Task: estimate the HSE06+rVV10 on r2SCAN+rVV10 geometries result for single Pb atom on Se-deficient freestanding monolayer GaSe, one Se atom removed from the top surface (remark: not checked against measurements; from below, a trap on the path costs more to leave; assumes that the spin changes freely).
Answer: barrier to pass through the sheet from where it lands (from above) 2.55 eV and barrier to pass through the sheet from where it lands (from below) 1.08 eV

Task: estimate the r2SCAN on HSE06 geometries result for Nb on Sn's site next to a vacancy of Sn in rutile SnO2 (space group P42/mnm) (charge -2, spin 1/2, about C1 symmetry, nucleus: Nb with 6 O at 1.80 to 2.17 Å, part of the defect, 5.02 Å from the atom with the most spin).
Answer: net spin on the atom (in its Voronoi cell) 0.000 electrons

Task: estimate the r2SCAN on HSE06 geometries result for the Ca–Hf complex (Ca_Al–Hf_Al) in α-aluminum(III) oxide (charge -1, spin 1/2, about C3 symmetry, nucleus: O with 2 Al at 1.81 to 1.82 Å, 1 Hf at 2.13 Å and 1 Ca at 2.29 Å, 2.13 Å from the atom with the most spin, mean of 3 alike) (remark: in a test radical the isotropic part was over 25% off the all-electron value).
Answer: isotropic ¹⁷O hyperfine coupling a -8.47 MHz and axial ¹⁷O hyperfine coupling b (A∥ = a + 2b) -3.05 MHz

Task: estimate the PBEsol on HSE06 geometries result for the S–vacancy complex (S_P–V_P) in InP (indium monophosphide) (charge +1, spin 1/2, about C1 symmetry, nucleus: S with 3 In at 2.58 to 2.61 Å, part of the defect, 6.27 Å from the atom with the most spin) (remark: this charge is never the stable one).
Answer: quadrupole coupling eQVzz/h of ³³S 7.44 MHz and net spin on the atom (in its Voronoi cell) 0.021 electrons

Q: What does rev-vdW-DF2 give for an ordered monolayer of the silanetriol C12H28O3Si (O-H* + R-Si(OH)3 → O-Si(OH)2R* + H2O, R = dodecyl) on Si(111), with one OH on each top Si atom (3.13 molecules per square nanometre, with 2 in the computational cell) (remark: the silanes aren't cross-linked)?
A: The number of gauche bonds in the tails is 0 per cell, the mean number of bonds to the surface is 1 per molecule and the mean bond length from the molecule's Si to the surface's O is 1.67 Å.

Task: estimate the r2SCAN on HSE06 geometries result for Sn on Si's site next to interstitial Na in α-quartz SiO2 (space group P3221) (charge 0, spin 1/2, about C1 symmetry, nucleus: Si with 4 O at 1.60 to 1.63 Å, 3.11 Å from the atom with the most spin) (remark: the isotropic part lacks core polarization).
Answer: isotropic ²⁹Si hyperfine coupling a 8.18 MHz and axial ²⁹Si hyperfine coupling b (A∥ = a + 2b) -0.50 MHz

Task: estimate the RPBE on rescaled r2SCAN geometries result for the V_N–H complex in tetragonal N3Ta4 (space group I4/mmm) (lowest-energy N site) (remark: not checked against measurements; a site further from the vacancy may bind it more).
Answer: log10 of the vacancies per host atom needed to trap half of the H (100 °C) 0.6, log10 of the vacancies per host atom needed to trap half of the H (400 °C) 0.1 and log10 of the vacancies per host atom needed to trap half of the H (800 °C) -0.1

Task: estimate the r2SCAN+rVV10 result for Al/Si co-doped o-HfO2 (nonpolar Pbcn, 12.5 cation% Al, 6.25 cation% Si, 3.12% of O sites vacant for charge compensation) (stress-free, Hf26Al4Si2O62 SQS supercell, one configuration).
Answer: mean Bader charge of Al 2.60 e, mean Bader charge of Hf 2.73 e, mean Bader charge of Si 3.31 e and mean Bader charge of O -1.42 e

Task: estimate the DFT-r2SCAN result for antisite Se on the Zn sublattice (Se_Zn) in ZnSe (zinc monoselenide) (spin state with total moment 0 μB for defect charge 0 and 1 μB for defect charge -1) (remark: a lower electronic state was found; such energies were too low in their lab check).
Answer: vertical photoionization energy (electron release from charge -1) 1.28 eV and vertical emission energy if radiative (hole capture at charge -1) 0.60 eV

Q: What does RPBE on r2SCAN geometries give for Bi at the Ti position (Bi_Ti) in orthorhombic TiSi2 (titanium disilicide) (space group Fddd) (Δμ_i ≤ 0 and vacancy E_f ≥ 0 as the only bounds on the rich limits, no limits from other compounds) (remark: not checked against measurements)?
A: The solution energy (Ti-rich, Bi from bulk Bi) is 5.77 eV and the solution energy (Si-rich, Bi from bulk Bi) is 4.22 eV.

Task: estimate the RPBE on r2SCAN geometries result for vacancy-mediated Os diffusion in tetragonal Al3Ru2 (space group I4/mmm) (at an Al lattice site with a paired Al vacancy, rich limits bounded by the pure elements or by spontaneously forming vacancies, no competing compounds included) (remark: the same calculation in r2SCAN missed its lab check; an upper bound; diffusion in real samples may be far faster).
Answer: activation energy of diffusion with equilibrium vacancies (Ru-rich) 2.13 eV and activation energy of diffusion with equilibrium vacancies (Al-rich) 3.26 eV

Task: estimate the DFT-HSE06 result for O interstitial near the amorphous HfO2/amorphous InGaZn4O7 interface (interface 1, depth 2.4 Å into a-HfO2, CN(Hf) = 3 and CN(O) = 1 for charge +2, CN(Hf) = 4 for charge -2) (remark: one site in one model; the defect moves or rebonds away from this site).
Answer: net spin moment (charge state -1) 1 μB, length of the O atom's shortest bond, to Hf (charge state -1) 2.125 Å, intrinsic atomic orbital (IAO) charge of the O atom (charge state -1) -0.81 e and largest Hirshfeld spin of one atom, on O (charge state -1) 0.46 μB

Q: What does rev-vdW-DF2 give for an ordered monolayer of the thiol C11H22S (R-SH → RS* + H*, R = undec-10-enyl, H* on a surface anion) on bare rutile TiO2(110) (5.23 molecules per nm², 2 per cell) (remark: this kind of calculation missed its lab check; sensitive to the slab's thickness; such tilts were far too large; not every molecule is bonded to the surface; protons moved, so the layer isn't quite the equation's product)?
A: The mean tilt of the tails from the surface normal is 27.5 degrees.

Q: What does DFT-r2SCAN give for a single F atom inserted into amorphous Ta50N32O18 (single supercell, most stable site, Ta/Ta/N neighbours at 2.13/2.14/2.46 Å, ZPE-uncorrected) (remark: not checked against measurements; a cell of the glass isn't fully settled; a learned potential made the glass)?
A: The solution energy at the most stable site (per atom, from F2 gas) is -4.87 eV.

Q: What does HSE06 (partly with r2SCAN force constants) + T-matrix and Boltzmann transport give for Na at the B position (Na_B) in cubic boron monoarsenide (net charge -2, off-centre Na in the optimised geometry, akin to an interstitial with an adjacent vacancy, scattering by mobile carriers omitted) (remark: the same calculation in r2SCAN missed its lab check on dopants that give free carriers; from a small supercell, whose images affect the defect strongly; rough, as a distortion around the defect is nearly unstable)?
A: The threshold defect concentration (lowering the lattice thermal conductivity at 300 K by 10%) is 2.5e+17 cm⁻³ and the threshold defect concentration (lowering the lattice thermal conductivity at 300 K by 50%) is 2.5e+18 cm⁻³.

Q: What does RPBE//rev-vdW-DF2 give for atomic Cl adsorbed on Ru/Si-terminated CsCl-type RuSi(110) precovered with 3.1 PF3 per nm² (cell cross-section 0.97 nm^2) (remark: the same calculation in rev-vdW-DF2 missed its lab check on clean surfaces)?
A: The adsorption energy (negative if bound) is -2.29 eV and the change in adsorption energy from the clean surface (positive if weaker) is 0.23 eV.

Q: What does DFT-r2SCAN give for a Zn atom (bonded to 4 O; 3.70 Å from the defect) at an O vacancy holding one H (charge +1; as H on metal; the missing O was bonded to 1 Ga and 2 Zn; nearest metals Ga at 1.8 Å, Zn at 2.1 Å, Zn at 2.8 Å, Zn at 3.2 Å and Zn at 3.3 Å) in amorphous indium gallium zinc oxide with an atomic ratio of In:Ga:Zn = 1:1:4 (remark: such values missed their lab check; a learned potential made the glass)?
A: The quadrupole coupling C_Q of ⁶⁷Zn is -17.2 MHz and the field-gradient asymmetry η is 0.56.

Q: What does optB88-vdW//rev-vdW-DF2 give for the reaction Cu(Me-amd)* → Cu(CH3NC(CH3)NCH2)* + H* on Al-terminated θ-CuAl2(001) precovered with 21.9 Cu per nm² (1.46 nm² cell, Me-amd: N,N'-dimethylacetamidinate) (remark: the same calculation in rev-vdW-DF2 missed its lab check on clean surfaces' barriers; the surface itself rearranges; the layer rearranges into a lower form than its reference; an adsorbed state may be short-lived; the layer has a lower arrangement that the search missed; counts from the reactant's rearranged layer; the top may be too high, as its layer is in a higher form than the reactant's; the layer is metastable)?
A: The activation barrier from the adsorbed reactant is 1.56 eV.

Q: What does DD-RSH-CAM give for interstitial Pd in In3AlAs4 (space group P-43m) (an ordered alloy) (remark: a lower state may be missing; this method missed its lab check)?
A: The highest stable charge is 1 e and the lowest stable charge is 0.00 e.

Q: What does HSE06 on r2SCAN geometries give for a Ga atom (bonded to 4 O; 3.94 Å from the defect) at an O vacancy (charge 0; the missing O was bonded to 2 In and 2 Ga; nearest metals Ga at 1.7 Å, In at 2.3 Å, Ga at 2.4 Å, In at 2.5 Å and Ga at 3.5 Å) in amorphous In-Ga-O with In:Ga = 3:1 (remark: such values missed their lab check; a learned potential made the glass; the structure isn't a minimum in HSE06; it may ionize in a larger cell)?
A: The quadrupole coupling C_Q of ⁷¹Ga is 23.3 MHz.

Task: estimate the r2SCAN with semicore states result for an O atom (bonded to 3 In and 1 Zn at 1.98 to 2.22 Å) in amorphous In-Ga-Zn oxide (In:Ga:Zn = 10:1:1) (defect-free, quenched sample 7) (remark: such values missed their lab check; a learned potential made the glass).
Answer: quadrupole coupling C_Q of ¹⁷O 1.01 MHz

Task: estimate the r2SCAN+rVV10 result for polar orthorhombic (Pca21) HfO2 with Sn on 6.25% of the cation sites ((111) film at 0% biaxial strain, one quasi-random Hf30Sn2O64 cell, uniform polarization reversal with the polar and spacer layers swapping roles) (remark: this method missed its lab check; real films switch at far lower fields).
Answer: intrinsic coercive field from the path's steepest slope (forward) 14.1 MV/cm and intrinsic coercive field from the path's steepest slope (backward) 14.1 MV/cm

Task: estimate the DFT-r2SCAN result for Si in an interstitial position (Si_i) in magnesium aluminium oxide spinel (space group Fd-3m) (remark: the spin is unsure; a lower state may be missing; the guest may have taken a host atom's site).
Answer: unpaired electrons (charge +4) 0.0

Q: What does r2SCAN+rVV10 give for a tetragonal PbZr0.5Ti0.5O3(001) thin film (space group P4mm) with chromium (001) top and bottom electrodes shorted together (16 cation planes thick, ending in (Zr,Ti)O2 below and PbO above, ordered alloy, bcc Cr strained to fit the film, abrupt single-domain model, polarized toward the top interface, planes counted from the interface that the polarization points away from) (remark: not checked against measurements)?
A: The out-of-plane polar cation-anion offset in cation plane 1 is 0.38 Å, the out-of-plane polar cation-anion offset in cation plane 2 is 0.47 Å, the out-of-plane polar cation-anion offset in cation plane 3 is 0.36 Å, the out-of-plane polar cation-anion offset in cation plane 4 is 0.48 Å, the out-of-plane polar cation-anion offset in cation plane 5 is 0.36 Å and the out-of-plane polar cation-anion offset in cation plane 6 is 0.48 Å.

Q: What does LC-ωPBE-D3(BJ)/SMD//B3LYP-D4 give for Si–Ge bond cleavage in Si(GeH3)(SiH3)(OH)-GeH3 (a cluster model of SiGe) by F⁻ in aqueous solution (3 additional explicit H₂O, etchant at 1 mol L⁻¹, associative reaction path) (remark: this method missed its lab check; the vibrations don't confirm a saddle)?
A: The Gibbs energy of the first transition state relative to the separated reactants (Si-F forms, 25 °C) is 51.8 kJ/mol.

Q: What does DFT (LDA) give for antipolar orthorhombic (Pbca) HfO2 with La on 6.25% of the cation sites and compensating vacancies on 1.56% of the O sites (clamped to the polar phase's (111) plane at -3% biaxial strain, in its own lowest orientation, one quasi-random Hf30La2O63 cell) (remark: not checked against measurements)?
A: The shortest edge of the pseudocubic cell is 4.922 Å, the middle edge of the pseudocubic cell is 4.984 Å and the longest edge of the pseudocubic cell is 5.151 Å.

Task: estimate the DFT-r2SCAN result for S trapped at a vacancy in Al (space group Fm-3m) (S next to 9 Al) (remark: rough, from a coarse k-mesh).
Answer: relaxation volume 3.6 Å³

Q: What does r2SCAN+rVV10 give for a wurtzite-type ZnO(0001) capacitor with Ta-terminated TaC(111) electrodes at zero bias (8 cation planes thick, rock-salt TaC strained to fit the film, single domain, planes counted from the interface that the polarization points away from) (remark: not checked against measurements; an interface reacted)?
A: The density of states at the Fermi level in cation plane 1 is 0.072 per eV per cation, the density of states at the Fermi level in cation plane 2 is 0.041 per eV per cation, the density of states at the Fermi level in cation plane 3 is 0.026 per eV per cation, the density of states at the Fermi level in cation plane 4 is 0.014 per eV per cation, the density of states at the Fermi level in cation plane 5 is 0.0068 per eV per cation and the density of states at the Fermi level in cation plane 6 is 0.010 per eV per cation.

Q: What does DFT-r2SCAN give for Ir at the Al position (Ir_Al) in tetragonal NbAl3 (niobium trialuminide) (space group I4/mmm) (most favorable crystallographically distinct site) (remark: not checked against measurements)?
A: The solution energy (against bulk Ir and bulk Al) is 0.25 eV.

Q: What does PBE0-D3(BJ)//ωB97X-D3(BJ) give for the exchange reaction Sc(C2H5)2Cl(g) + Zn(C2H5)2(g) → Sc(C2H5)3(g) + Zn(C2H5)Cl(g) (remark: not checked against measurements)?
A: The reaction enthalpy at 298 K is 77.5 kJ/mol.

Q: What does RPBE give for substitutional Mn on the Ni site at the NiAl(110)/Ru(0001) coincidence interface (area per solute 0.93 nm², surface cell ratio 8:15, relative rotation 30°, residual Ru strain -0.2% / -2.2%) (remark: the same calculation in r2SCAN missed its lab check; an idealized interface, with no sites tried inside the Ru; the conductor would break within itself first)?
A: The Rice-Wang change in the work of separation per solute atom (negative if embrittling) (solute on the Ru fracture surface) is 0.90 eV.

Q: What does LAK on r2SCAN geometries give for an In atom (bonded to 6 O at 2.10 to 2.29 Å) (the lower in coupling of 2 such) in amorphous In2O3 (defect-free, quenched sample 7) (remark: such values missed their lab check, which had only other elements; a learned potential made the glass)?
A: The quadrupole coupling C_Q of ¹¹⁵In is 91 MHz.